{"compound": "single Ta adatom at a densely packed step edge of Al(100)", "method": "DFT-PBEsol", "remark": "the same calculation in r2SCAN+rVV10 missed its lab check on barriers; the adatom is metastable, as it's lower once it enters or rearranges the surface; it may sink or react before it hops", "hopping barrier along the step's foot [eV]": 0.302}
{"compound": "isolated In(ads) at step B (triangular microfacet) of Zn(0001)", "method": "DFT-PBEsol", "remark": "the same calculation in r2SCAN+rVV10 missed its lab check on barriers", "hopping barrier along the step's foot [eV]": 0.069, "barrier for descending the step by a hop, from its upper edge [eV]": 0.215, "barrier for descending the step by exchange, from its upper edge [eV]": 0.193}